formula, system, functional, remark, result
HBr adsorbed on Al-terminated D023-ZrAl3(110), -, r2SCAN+rVV10//rev-vdW-DF2, the same calculation in rev-vdW-DF2 missed its lab check, energy of adsorption (negative = exothermic) -0.28 eV
CH3OH on Si/Ti-terminated Ti5Si3(0001), -, optB88-vdW//rev-vdW-DF2, the same calculation in rev-vdW-DF2 missed its lab check; the program warned about an electronic state, "energy of adsorption (negative = exothermic) -1.10 eV; ΔEf (vs. CH4(g), H2O(g), H2(g)) 0.05 eV"
WBr5 adsorbed on the silicon-terminated (112) face of tetragonal WSi2 already covered with 7.2 hydrogen atoms per square nanometer, surface cell area 1.24 nm², optB88-vdW//rev-vdW-DF2, "the same calculation in rev-vdW-DF2 missed its lab check on clean surfaces; the layer rearranges into a higher form than its reference, and a lower one may exist", energy of adsorption (negative = exothermic) -1.80 eV; ΔE_ads relative to the clean surface (positive = weaker adsorption) 1.59 eV
Cl-precovered Ru(0001) (5.9 Cl per nm²) with adsorbed (CH3)2NNH2, surface cell area 1.02 nm², optB88-vdW//rev-vdW-DF2, the same calculation in rev-vdW-DF2 missed its lab check on clean surfaces, energy of adsorption (negative = exothermic) -1.56 eV; ΔE_ads relative to the clean surface (positive = weaker adsorption) 0.25 eV
AlH3(N(CH3)3) adsorbed on Al-terminated Al3Ti(110) precovered with 10.0 Cl per nm², surface cell area 1.4 nm², rev-vdW-DF2, this method missed its lab check on clean surfaces; the surface itself rearranges; an adsorbed state may be short-lived; it may split as it lands; the layer has a lower arrangement that the search missed; may include a further rebuilding of the surface, energy of adsorption (negative = exothermic) -1.40 eV; ΔE_ads relative to the clean surface (positive = weaker adsorption) 0.06 eV
adsorbed AlF2I on Al-terminated Ni2Al3(10-11), -, RPBE//rev-vdW-DF2, the same calculation in rev-vdW-DF2 missed its lab check, "energy of adsorption (negative = exothermic) -2.03 eV; reaction energy to form it from solid aluminum and gaseous HF, HI and H2 -5.26 eV"
dimethylamine adsorbed on an adsorbate-free Nb(110) surface, "undissociated, 0.81 molecules/nm²", vdW-DF2, the same calculation in r2SCAN+rVV10 missed its lab check, "adsorption energy, defined as E(adsorbate/surface) − E(surface) − E(free adsorbate) -0.89 eV"
SiCl3N(CH3)2 adsorbed on Si-terminated HfSi(210) (axes b < c < a), -, rev-vdW-DF2, this method missed its lab check, "energy of adsorption (negative = exothermic) -0.93 eV; formation energy against CH4(g), NH3(g), SiH4(g), HCl(g) and H2(g) -2.01 eV"